DFT results

When HgZn3S4 (P-43m) (calculated at 300 K) is calculated with r2SCAN, the median mean free path of heat-carrying phonons is 18 nm, the v_median of heat-carrying phonons is 1.8 km s⁻¹ and the median τph (heat carriers) is 11 ps.

In experiments on SrAl2O4 (P21), the refractive index is 1.663 (at 589 nm, greatest principal value). We ran HSE06 on SrAl2O4 (C2) and found that its optical dielectric constant is 2.68, its index of refraction (n) is 1.64, its birefringence Δn is 0.022, its reflectance in the transparent region below the gap is 0.058 and its electronic polarizability is 8.26 Å³ per formula unit.

When Sr(PF6)2 (P-4m2) is calculated with HSE06, the optical dielectric constant is 1.80, the index of refraction (n) is 1.34, the birefringence Δn is 0.001, the reflectance in the transparent region below the gap is 0.021 and the electronic polarizability is 10.3 Å³ per formula unit.

When thiospinel MnCr2S4 is calculated with r2SCAN, the average phonon frequency of the Mn atoms is 174 cm⁻¹, the average phonon frequency of the Cr atoms is 236 cm⁻¹ and the average phonon frequency of the S atoms is 268 cm⁻¹.